According to r2SCAN+D3(BJ), neutral F at an interstitial site in VWTa2S8 in Pmm2 (cell size N_atoms = 24) has a density of states within about 0.4 eV of the Fermi level of 0.422 states/eV per atom, a spin polarisation near the Fermi level of 5.61 %, a net spin moment of the cell of 0.949 μB and a largest spin moment on one atom of 0.632 μB.